Within DFT (PBEsol), orthorhombic Ti2RuCoSi2 [Pmn21] is found to have a density of states within about 0.4 eV of the Fermi energy of 0.703 states/eV per atom.

tetragonal Fe15GaAl4 [P4/mmm] was studied in optB88-vdW, where its density of states within about 0.4 eV of the Fermi energy equals 0.745 states/eV per atom, its spin polarization near the Fermi level equals -25.15 % and its highest spin moment of any atom equals 2.319 μB.

A neutral vacancy on the Mo sublattice (V_Mo) (next to 6 Ge and 4 Si) in monoclinic WMo2Ge3Si3 [Cm] (27-atom host supercell) was studied in MS1, where its density of states within about 0.4 eV of the Fermi energy equals 0.170 states/eV per atom.

Within DFT-LDA, a Sn dopant on an As site (Sn_As) (next to 1 Ga and 3 In) in triclinic In5GaN4As2 [P1] (1 of 4 replaced) is found to have a density of states within about 0.4 eV of the Fermi energy of 0.100 states/eV per atom.

Within r2SCAN+SOC, a neutral H interstitial in Ta2RuCoSi2 [R-3m] (24-atom cell) is found to have a density of states within about 0.4 eV of the Fermi energy of 0.568 states/eV per atom.

A neutral vacancy on the Sc sublattice (V_Sc) (13-fold site) in tetragonal YSc2Zn [P4mm] (32-atom host supercell) was studied in HSEsol, where its density of states within about 0.4 eV of the Fermi energy equals 0.987 states/eV per atom.

Within r2SCAN meta-GGA, monoclinic Zr3Pt2Ni [P21/m] is found to have a density of states within about 0.4 eV of the Fermi energy of 0.687 states/eV per atom.

Within r2SCAN+rVV10, a Mn dopant on a Cu site (Mn_Cu) (site 2 of 3) in orthorhombic AgCu5 [Cmmm] (1 of 30 replaced) is found to have a density of states within about 0.4 eV of the Fermi energy of 0.298 states/eV per atom, a spin polarization near the Fermi level of -5.23 %, a net spin magnetic moment per cell of 4.409 μB and a highest spin moment of any atom of 4.083 μB.

Within DFT (PBEsol), a Li dopant on a Nb site (Li_Nb) in cubic NbO [Pm-3m] (Li doping level: 8.33%) is found to have a density of states within about 0.4 eV of the Fermi energy of 0.368 states/eV per atom.

Within rMS-RPBEl, a neutral vacancy on the Y sublattice (V_Y) (18-fold site) in monoclinic Y3Cu9Al2 [C2/m] (28-atom host supercell) is found to have a density of states within about 0.4 eV of the Fermi energy of 0.508 states/eV per atom.

Within r2SCAN meta-GGA, a neutral vacancy on the Ca sublattice (V_Ca) in hexagonal CaZnSi [P63/mmc] (54-atom host supercell) (remark: doubtful) is found to have a density of states within about 0.4 eV of the Fermi energy of 0.188 states/eV per atom.

Within r2SCAN meta-GGA, monoclinic Co3CuAl3 [Cm] is found to have a density of states within about 0.4 eV of the Fermi energy of 0.571 states/eV per atom, a spin polarization near the Fermi level of -45.42 % and a highest spin moment of any atom of 2.005 μB.